First-principles data

## BaSrSc4In2Ga2 in #38
PBEsol results
remark: without LO-TO splitting
highest optical phonon frequency at Γ: 216 cm⁻¹

## W5Ag in #65
MACE-MPA-0 (machine-learned potential) results
remark: without LO-TO splitting
highest optical phonon frequency at Γ: 164 cm⁻¹

## Sr2PdPtCd6 in #38
PBEsol results
remark: without LO-TO splitting
highest optical phonon frequency at Γ: 174 cm⁻¹

## W2N in P63/mmc, +1.6% biaxial strain in the (0001) plane, other dimensions held
r2SCAN results
remark: without LO-TO splitting
highest optical phonon frequency at Γ: 541 cm⁻¹

## V2Al in Cmcm
r2SCAN results
remark: without LO-TO splitting
highest optical phonon frequency at Γ: 392 cm⁻¹

## LuNi2Si2 in I4/mmm
PBEsol results
remark: without LO-TO splitting
highest optical phonon frequency at Γ: 438 cm⁻¹

## InB2P3 in #156
SevenNet-0 (machine-learned potential) results
remark: without LO-TO splitting
highest optical phonon frequency at Γ: 674 cm⁻¹

## M'-LuTaO4 in #13
r2SCAN results
remark: without LO-TO splitting
highest optical phonon frequency at Γ: 821 cm⁻¹